Computed values

Compound; System; Functional; Remark; Result
amorphous InGaZnO4 (cooled at 3 K/ps); "In atom (bonded to 6 O; 3.91 Å from the defect) at an O vacancy (charge +2; the missing O was bonded to 1 In, 1 Ga and 1 Zn; nearest metals Zn at 2.3 Å, Zn at 2.8 Å, Ga at 3.0 Å, Ga at 3.0 Å and In at 3.2 Å)"; r2SCAN; "such values missed their lab check, which had only other elements; a learned potential made the glass"; "¹¹⁵In quadrupole coupling C_Q (eQV_zz/h) 202 MHz; asymmetry parameter η of the electric field gradient tensor 0.77"
amorphous In-Ga-Zn oxide (In:Ga:Zn = 4:2:3); "In atom (bonded to 5 O; 3.58 Å from the defect) at an O vacancy (charge +2; the missing O was bonded to 1 Ga and 2 Zn; nearest metals Zn at 2.0 Å, Ga at 2.1 Å, Zn at 2.3 Å, In at 3.5 Å and Ga at 3.6 Å)"; HSE06 on r2SCAN geometries; "such values missed their lab check, which had only other elements; a learned potential made the glass"; ¹¹⁵In quadrupole coupling C_Q (eQV_zz/h) 250 MHz
In-Ga-O in the amorphous phase (In:Ga at. ratio 3:1); In atom (bonded to 6 O at 2.09 to 2.40 Å), no defects, quench #1; r2SCAN; "such values missed their lab check, which had only other elements; a learned potential made the glass"; "¹¹⁵In quadrupole coupling C_Q (eQV_zz/h) 155 MHz; asymmetry parameter η of the electric field gradient tensor 0.41"
amorphous form of In2O3; "In atom (bonded to 6 O; to 5 O without the defect; 2.89 Å from the defect) at interstitial H (charge +1; as a hydroxyl; nearest metals In at 2.4 Å, In at 2.4 Å, In at 2.8 Å, In at 2.9 Å and In at 3.3 Å)"; HSE06 on r2SCAN geometries; "such values missed their lab check, which had only other elements; a learned potential made the glass; the sign means little, as η is near 1"; ¹¹⁵In quadrupole coupling C_Q (eQV_zz/h) 185 MHz
amorphous indium gallium zinc oxide with an atomic ratio of In:Ga:Zn = 4:1:1; "In atom (bonded to 5 O; 3.91 Å from the defect) at an O vacancy holding two H (charge +2; as one H on metal and a hydroxyl; the missing O was bonded to 3 In and 1 Zn; nearest metals Zn at 1.9 Å, In at 2.1 Å, In at 2.2 Å, In at 2.4 Å and In at 3.6 Å)"; r2SCAN; "such values missed their lab check, which had only other elements; a learned potential made the glass"; "¹¹⁵In quadrupole coupling C_Q (eQV_zz/h) -151 MHz; asymmetry parameter η of the electric field gradient tensor 0.75"
amorphous indium gallium zinc oxide with an atomic ratio of In:Ga:Zn = 10:1:1; "In atom (bonded to 6 O; 3.52 Å from the defect) at an O vacancy (charge 0; the missing O was bonded to 3 In; nearest metals In at 1.9 Å, In at 2.0 Å, In at 2.3 Å, In at 3.5 Å and In at 3.8 Å)"; LAK on r2SCAN geometries; "such values missed their lab check, which had only other elements; a learned potential made the glass; it may ionize in a larger cell"; ¹¹⁵In quadrupole coupling C_Q (eQV_zz/h) -64 MHz
amorphous indium gallium zinc oxide with an atomic ratio of In:Ga:Zn = 3:1:2; "In atom (bonded to 6 O; to 5 O without the defect; 3.45 Å from the defect) at interstitial H (charge -1; as H on metal; nearest metals Zn at 1.7 Å, Zn at 1.7 Å, In at 3.0 Å, In at 3.2 Å and Ga at 3.3 Å)"; HSE06 on r2SCAN geometries; "such values missed their lab check, which had only other elements; a learned potential made the glass; the structure isn't a minimum in HSE06; usually not the lowest form at this charge; includes a lasting rearrangement of the glass"; ¹¹⁵In quadrupole coupling C_Q (eQV_zz/h) 90 MHz
amorphous In-Zn oxide (In:Zn = 1:2); "In atom (neighbours O at 2.07, 2.14, 2.16, 2.17 and 2.22 Å; nearest metal Zn at 2.86 Å; 2.66 Å from the defect) at interstitial H (charge +1; as a hydroxyl; nearest metals Zn at 2.4 Å, Zn at 2.6 Å, Zn at 2.6 Å, In at 2.7 Å and In at 2.8 Å)"; LAK on r2SCAN geometries; "such values missed their lab check, which had only other elements; a learned potential made the glass"; "¹¹⁵In quadrupole coupling C_Q (eQV_zz/h) 158 MHz; asymmetry parameter η of the electric field gradient tensor 0.72"
In-Zn-O in the amorphous phase (In:Zn at. ratio 1:1); In atom (bonded to 6 O at 2.15 to 2.39 Å), no defects, quench #1; HSE06 on r2SCAN geometries; "such values missed their lab check, which had only other elements; a learned potential made the glass"; ¹¹⁵In quadrupole coupling C_Q (eQV_zz/h) 154 MHz
amorphous indium gallium zinc oxide with an atomic ratio of In:Ga:Zn = 2:1:1; "In atom (bonded to 4 O; to 5 O without the defect; 3.45 Å from the defect) at an O vacancy holding two H (charge 0; as two H on metals; the missing O was bonded to 2 Ga and 1 Zn; nearest metals Ga at 1.9 Å, Zn at 1.9 Å, Ga at 2.2 Å, Ga at 2.8 Å and In at 3.6 Å)"; LAK on r2SCAN geometries; "such values missed their lab check, which had only other elements; a learned potential made the glass; includes a lasting rearrangement of the glass"; ¹¹⁵In quadrupole coupling C_Q (eQV_zz/h) -216 MHz